Calculated properties

crystal	case	functional	remark	result
N vacancy complexed with H near the interface of coherently strained Al0.25Ga0.75N on GaN(0001)	1.0 Å into the Al0.25Ga0.75N from interface 1, the Ga face, (0001), of GaN against Al0.25Ga0.75N	HSE06	one site in one model; not checked against measurements	binding energy (positive if bound) relative to interstitial H 5.0 Å into the Al0.25Ga0.75N (Fermi level at the CBM of GaN) 1.64 eV
an N vacancy with added H near the interface of Al2O3 on Al0.25Ga0.75N(0001)	1.5 Å into the Al0.25Ga0.75N from interface 1, the Ga face, (0001), of Al0.25Ga0.75N against Al2O3	r2SCAN	one site in one model; the defect moves or rebonds away from this site; includes a wider rearrangement of the stack; an unsure charge correction; the passivant doesn't stay bonded at the defect; its depth differs with its charge; not checked against measurements	H binding energy (positive if bound) relative to interstitial H 5.0 Å into Al0.25Ga0.75N, Fermi level at the Al0.25Ga0.75N VBM 0.18 eV; E_b (positive = bound) vs. H_i at 5.0 Å depth in Al0.25Ga0.75N, E_F = (E_V + E_C)/2 of Al0.25Ga0.75N 0.18 eV